{"compound": "Mg2ScAu4Al", "space_group": "R-3m", "system": "neutral scandium vacancy defect (VSc), simulation box of 32 atoms", "method": "HISS", "density of states within about 0.4 eV of the Fermi energy [states/eV per atom]": 0.302}
{"compound": "Mo4Al3SiGe4", "space_group": "Imm2", "method": "r²SCAN+rVV10", "density of states within about 0.4 eV of the Fermi energy [states/eV per atom]": 0.487, "ΔE_mix vs. I4mm MoAlGe and I4mm MoSiGe [meV/atom]": -11.23}
{"compound": "Au2Sn3", "space_group": "P63/mmc", "system": "neutral gold vacancy defect (VAu), simulation box of 40 atoms", "method": "OFR2", "density of states within about 0.4 eV of the Fermi energy [states/eV per atom]": 0.415}
{"compound": "GdPdCd", "space_group": "P-62m", "system": "yttrium incorporated on the gadolinium sublattice (YGd), doped with 16.7% yttrium", "method": "GGA-PBEsol", "density of states within about 0.4 eV of the Fermi energy [states/eV per atom]": 0.949, "near-EF spin polarization [%]": -26.62, "net μ_spin per cell [μB]": 35.99, "max. atomic spin moment ms [μB]": 7.031}
{"compound": "Mn10Ge3Si3", "space_group": "P-62m", "system": "neutral antisite germanium on the silicon sublattice (GeSi), simulation box of 32 atoms", "method": "HSE", "density of states within about 0.4 eV of the Fermi energy [states/eV per atom]": 0.325, "near-EF spin polarization [%]": -37.19, "net μ_spin per cell [μB]": 64.78, "max. atomic spin moment ms [μB]": 3.732}
{"compound": "Ir2Ni4GaSi", "space_group": "P-4m2", "system": "tin incorporated on the silicon sublattice (SnSi), sublattice concentration 1/4", "method": "r²SCAN", "density of states within about 0.4 eV of the Fermi energy [states/eV per atom]": 0.740, "near-EF spin polarization [%]": -49.65, "net μ_spin per cell [μB]": 10.43, "max. atomic spin moment ms [μB]": 0.796}
{"compound": "BaPt2Zn4", "space_group": "P42/mnm", "method": "GGA-PBEsol", "density of states within about 0.4 eV of the Fermi energy [states/eV per atom]": 0.297}
{"compound": "Co5Ni2Ga", "space_group": "Amm2", "system": "neutral antisite cobalt on the nickel sublattice (CoNi) (site 1 of 2), simulation box of 32 atoms", "method": "GGA-PBEsol", "density of states within about 0.4 eV of the Fermi energy [states/eV per atom]": 1.063, "near-EF spin polarization [%]": -54.09, "net μ_spin per cell [μB]": 34.29, "max. atomic spin moment ms [μB]": 1.694}